Calculated properties

r2SCAN+rVV10 gives a slab model of the tetragonal HfO₂ (110) surface (P42/nmc, free-standing, 12 cation layers) (indices in the a, b, c = 3.6, 3.6, 5.2 Å setting, adsorbate-free) (remark: not checked against measurements; it may have no barrier to the lower form; only metastable) a layer-resolved ECoN averaged over both slab faces, cation layer 1 from the surface of 4.8, a layer-resolved ECoN averaged over both slab faces, cation layer 2 from the surface of 6.1, a layer-resolved ECoN averaged over both slab faces, cation layer 3 from the surface of 6.7, a layer-resolved ECoN averaged over both slab faces, cation layer 4 from the surface of 6.8, a layer-resolved ECoN averaged over both slab faces, cation layer 5 from the surface of 6.8 and a layer-resolved ECoN averaged over both slab faces, cation layer 6 from the surface of 6.8.
r2SCAN+rVV10 gives an unsupported 4-cation-layer ZrO₂ (110) slab cleaved from the centrosymmetric orthorhombic Pbcn phase (indexing cell 5.0 Å × 5.6 Å × 5.2 Å, H₂O uptake of 2 per 39 Å² per side) (remark: not checked against measurements; the Pbcn crystal isn't quite a minimum; it may have no barrier to the lower form; only metastable) a layer-resolved ECoN averaged over both slab faces, cation layer 1 from the surface of 5.9 and a layer-resolved ECoN averaged over both slab faces, cation layer 2 from the surface of 6.1.
r2SCAN+rVV10 gives a free-standing (100) film of 2 cation layers cut from polar orthorhombic (Pca21) Hf0.5Zr0.5O2 (polar axis c, Hf and Zr in alternate planes, bare, faces named by its polarization as cut) (remark: not checked against measurements; the film left that phase as it relaxed, and what it became depends on the search) an ECoN in cation layer 1 (numbered from the positive face of the polarization) of 4.5 and an ECoN in cation layer 2 (numbered from the positive face of the polarization) of 4.5.